The scandium–lanthanum complex (Sc_{Zr}–La_{Zr}) in baddeleyite (ZrO2) was studied in DFT-HSE06 (remark: the host may rearrange around La_Zr–Sc_Zr(0)), where its metastable (0/-) charge transition level above the VBM equals 1.57 eV and its metastable (0/-) charge transition level below the CBM equals 3.64 eV.
Within DFT-r2SCAN, F on O's site next to Mg on Hf's site in monoclinic HfO2 (space group P21/c) is found to have a metastable (0/-) charge transition level above the VBM of 0.10 eV.
The phosphorus–germanium complex (P_{Si}–Ge_{Si}) in β-Si3N4 was studied in DFT-HSE06 (remark: Ge_Si–P_Si(-3) has rearranged away from the named sites; some electrons of Ge_Si–P_Si(-3) may be the host's own), where its metastable (2-/3-) charge transition level above the VBM equals 4.67 eV and its metastable (2-/3-) charge transition level below the CBM equals 1.11 eV.
Within PBE0, the vacancy–gallium complex (V_{O}–Ga_{Al}) in sapphire (Al2O3) is found to have a metastable (2+/+) charge transition level above the VBM of 3.64 eV and a metastable (+/0) charge transition level above the VBM of 3.58 eV.
Ga on Hf's site in HfZrO4 (space group Pc) (an ordered alloy) was studied in PBE0 (remark: some electrons of Ga_Hf(-3) may be the host's own; the host may rearrange around Ga_Hf(-3)), where its metastable (2-/3-) charge transition level above the VBM equals 5.55 eV.